## hydroxylated bixbyite Y$_{2}$O$_{3}$(111) surface with a bridging OH density of 3.1 nm⁻², reaction O-Y(MeCp)2* + H2O → O-Y(MeCp)(OH)* + MeCpH (co-reactant's ligand exchange; following O-H* + Y(MeCp)3 → O-Y(MeCp)2* + MeCpH; the grafted Y is bonded to one O and one OH of the surface), 1.94 nm² surface cell
transition-state theory on ωB97M-V//r2SCAN+rVV10 results
remark: r2SCAN+rVV10 missed its lab check on barriers; the barrier may be largely the molecule's release from another site; the products lie above the transition state
log10 of the rate constant of crossing the barrier in s⁻¹ (from the adsorbed state, 400 °C): 4.9

## the gas-phase dissociative ionization e⁻ + Ta(NMe2)4 → Ta(NMe2)3 + NMe2⁺ (rearranged) + 2 e⁻
PBE0-D3(BJ)//ωB97X-D3(BJ) results
remark: not checked against measurements
thermochemical threshold energy at 0 K: 9.49 eV

## baddeleyite-type HfO$_{2}$, carbon on the oxygen site next to an oxygen-site vacancy (C$_\text{O}$–V$_\text{O}$), O sites: CN = 4 to Hf, d$_{avg}$ = 2.20 Å, and CN = 3 to Hf, d$_{avg}$ = 2.08 Å, M = 1 μB (q = +1), 0 μB (q = 0)
HISS results
remark: one charge is never the lowest (negative U); the host also self-traps holes; such values missed their lab check
vertical emission energy if radiative (hole capture at charge 0): 1.89 eV
vertical photoionization energy (hole release from charge +1): 4.10 eV

## wurtzite GaN with Mg on 12.5% of the cation sites and Sn on 12.5% of the cation sites, stress-free, one quasi-random Ga36Mg6Sn6N48 cell, uniform polarization reversal through the layered hexagonal structure
HSE06 on r2SCAN+rVV10 geometries results
calculated band gap (at the transition state): 1.91 eV

## the gas-phase dissociation Cr(CO)4(OH2) → Cr(CO)3(OH2) + CO
B2GP-PLYP-D3(BJ)//ωB97X-D3(BJ) results
remark: not checked against measurements
bond dissociation energy at 0 K: 1.77 eV

## (01-12) surface of α-AlF$_{3}$ at its hexacoordinate site, ligand transfer F* + SiHCl(CH3)2 → Cl* + SiHF(CH3)2, which hands Cl to a top Al atom (originally bonded to 6 F), 1.92 nm² surface cell
RPBE//r2SCAN+rVV10 results
remark: not checked against measurements
energy of the most strongly bound state found (relative to the separated reactants): -0.54 eV
reaction energy (from the most strongly bound state found to the separated products): 0.62 eV

## amorphous mixed oxide of indium, gallium and zinc in the atomic proportions 1:4:1, O atom (neighbours Ga at 1.84 Å (which has 4 O), Zn at 1.88 Å (4 O), Ga at 1.93 Å (5 O)), pristine structure from quench run 4
HSE06 ΔSCF on r2SCAN geometries results
remark: not checked against measurements; a learned potential made the glass
core-level O 1s binding-energy shift (relative to its element's mean in the defect-free film): -0.16 eV

## α-quartz SiO$_{2}$ in No. 154, carbon on the silicon site next to sulfur on the oxygen site (C$_\text{Si}$–S$_\text{O}$), charge +1, spin 1/2, about C1 symmetry, nucleus: O with 2 Si at 1.61 Å, 3.17 Å from the atom with the most spin
r2SCAN on HSE06 geometries results
remark: in a test radical the isotropic part was over 25% off the all-electron value
isotropic ¹⁷O hyperfine coupling a: -9.55 MHz
axial ¹⁷O hyperfine coupling b (A∥ = a + 2b): -2.82 MHz

## decomposition of adsorbed HfH(NH)F to adsorbed HfHF and adsorbed NH on Hf/N-terminated HfN(100)
rev-vdW-DF2 results
remark: this method missed its lab check
activation barrier from the adsorbed reactant: 2.40 eV

## w-AlN(0001) capacitor (Al(111) electrodes, shorted, V = 0), 8 cation planes thick, fcc Al strained to fit the film, abrupt single-domain model, polarized from bottom to top, with one N vacancy in the layer of cation plane 2 from the bottom, one per 58 Å², neutral cell
PBEsol with a finer k-mesh on r2SCAN+rVV10 geometries results
remark: not checked against measurements; an electrode reconstructed
vacancy formation energy (relative to N2 at 0 K, uncorrected): 4.95 eV

## c-BN, copper on the boron site, total magnetic moment 1 μB for q = -1 and 0 μB for q = -2
DD-r2SCAN results
mass-weighted displacement ΔQ between the charge states (-1/-2): 0.45 amu^½ Å
largest displacement of an atom between the charge states (-1/-2): 0.06 Å

## otherwise clean Si(111)-2×2 with adatoms, reaction F* + H* → HF(g) (recombinative desorption) at an adatom and the nearest rest atom (Si-F and Si-H), 1.54 nm² cell
rev-vdW-DF2//r2SCAN+rVV10 results
remark: r2SCAN+rVV10 missed its lab check on barriers
activation barrier: 2.53 eV
reverse barrier (from the adsorbed products): 0.23 eV
overall barrier (largest rise from any state to a later one, desorption included): 2.67 eV

## one Zn atom adsorbed on bare β-Mo$_{2}$N-type tetragonal W$_{2}$N(001)
transition-state theory on rev-vdW-DF2 results
remark: the same calculation in r2SCAN+rVV10 missed its lab check on barriers; a lower route may have been missed; the surface is metastable, as it has a lower form
rate per path of hopping in the second easiest direction (25 °C): 1.1 s⁻¹
rate per path of hopping in the second easiest direction (100 °C): 530 s⁻¹
rate per path of hopping in the second easiest direction (250 °C): 610000 s⁻¹
rate per path of hopping in the second easiest direction (400 °C): 3e+07 s⁻¹

## TiRu in No. 221, Os solute, Δμ$_{i}$ ≤ 0 and vacancy E$_{f}$ ≥ 0 as the only bounds on the rich limits, no limits from other compounds
r2SCAN results
remark: this method missed its lab check
equilibrium activation energy of diffusion by Ru vacancies, from its most stable site (Ru-rich): 8.08 eV
equilibrium activation energy of diffusion by Ru vacancies, from its most stable site (Ti-rich): 6.38 eV

## gas-phase dissociative electron attachment e⁻ + Hf(OMe)4(NMe3) → Hf(OMe)4⁻ + NMe3
ωB97M-V//ωB97X-D3(BJ) results
remark: not checked against measurements
thermochemical threshold energy at 0 K: 1.58 eV

## MoO$_{2}$Cl$_{2}$ on the clean diamond(100)-(2×1) surface with symmetric dimers, adsorbed as the whole molecule, 0.99 per square nanometre
ωB97M-V//r2SCAN+rVV10 results
remark: the same calculation in r2SCAN+rVV10 missed its lab check; partly dissociated, with a bond stretched by over 18%
adsorption energy (negative if bound): -3.23 eV

## wurtzite GaN, magnesium on the gallium site next to zinc on the gallium site (Mg$_\text{Ga}$–Zn$_\text{Ga}$), charge -1, spin 1/2, about C1 symmetry, nucleus: N with 3 Ga at 1.92 to 1.94 Å and 1 Zn at 2.01 Å, 3.15 Å from the atom with the most spin
r2SCAN on HSE06 geometries results
remark: in a test radical the isotropic part was over 25% off the all-electron value
isotropic ¹⁴N hyperfine coupling a: 12.8 MHz
axial ¹⁴N hyperfine coupling b (A∥ = a + 2b): 6.91 MHz

## sinoite (Si$_{2}$N$_{2}$O), aluminum on the silicon site next to aluminum on the silicon site (Al$_\text{Si}$–Al$_\text{Si}$), charge 0, spin 1, about C1 symmetry, nucleus: Si with 1 O at 1.61 Å and 3 N at 1.70 to 1.76 Å, 4.35 Å from the atom with the most spin
HSE06 results
remark: the isotropic part lacks core polarization
principal ²⁹Si hyperfine value (smallest in size): 12.2 MHz
principal ²⁹Si hyperfine value (middle in size): 12.5 MHz
principal ²⁹Si hyperfine value (largest in size): 12.6 MHz

## amorphous mixed oxide of indium, gallium and zinc in the atomic proportions 2:1:2, O atom (bonded to 3 In; 2.54 Å from the defect) at an O vacancy (charge 0; the missing O was bonded to 3 In and 1 Zn; nearest metals In at 1.7 Å, Zn at 1.8 Å, In at 2.1 Å, In at 2.6 Å and Zn at 3.5 Å)
HSE06 on r2SCAN geometries results
remark: such values missed their lab check; a learned potential made the glass
quadrupole coupling C_Q of ¹⁷O: 4.59 MHz

## a single Mn adatom on monolayer 1T-PtSe2
r2SCAN+rVV10 results
remark: the adatom is only metastable, as it can enter the surface; the adatom is metastable, as it's lower once it enters or rearranges the surface
distance to the nearest Se atom (at its lowest site): 2.40 Å
height above the clean surface's outermost atom (at its lowest site): 0.81 Å
Bader charge (at its lowest site): 1.03 e
magnitude of its Hirshfeld spin moment (at its lowest site): 4.42 μB

## ZrSiO$_{4}$ in No. 141, niobium on the zirconium site (Nb$_\text{Zr}$)
DD-RSH-CAM results
remark: the carriers may be the host's own; a charge may not be stable; this method missed its lab check
lowest stable charge: -1 e

## gaseous GeMe3(OH), name: hydroxytrimethylgermane
G0W0@ωB97X-D3(BJ)//ωB97X-D3(BJ) results
binding energy of occupied level 1 (counted from the highest, with levels of like energy grouped): 10.3 eV
binding energy of occupied level 2 (counted from the highest, with levels of like energy grouped): 10.7 eV
binding energy of occupied level 3 (counted from the highest, with levels of like energy grouped): 11.9 eV
binding energy of occupied level 4 (counted from the highest, with levels of like energy grouped): 12.0 eV
binding energy of occupied level 5 (counted from the highest, with levels of like energy grouped): 14.0 eV
binding energy of occupied level 6 (counted from the highest, with levels of like energy grouped): 14.3 eV

## a-In-Ga-O (cation ratio In:Ga = 1:5), Ga atom (bonded to 4 O; 3.39 Å from the defect) at an O vacancy holding one H (charge -1; as H on metal; the missing O was bonded to 1 In and 2 Ga; nearest metals In at 1.8 Å, Ga at 2.0 Å, Ga at 2.2 Å, Ga at 3.3 Å and Ga at 3.5 Å)
r2SCAN results
remark: such values missed their lab check; a learned potential made the glass; metals trap two of the electrons, and in HSE06 such forms are almost never as stable as charge +1
quadrupole coupling C_Q of ⁷¹Ga: 22.0 MHz
field-gradient asymmetry η: 0.79

## vertical heterostructure of one SnSe$_{2}$ monolayer on one polar α-In$_{2}$Se$_{3}$-type Ga$_{2}$Se$_{3}$ monolayer, 1×1 stacked on 1×1, lattice mismatch accommodated by straining the polar layer, when its dipole moment, initially directed away from SnSe$_{2}$, is reversed
HSE06-D3(BJ) on r2SCAN+rVV10 geometries results
remark: not checked against measurements
change in the electrostatic potential step (vacuum above minus below): 2.549 V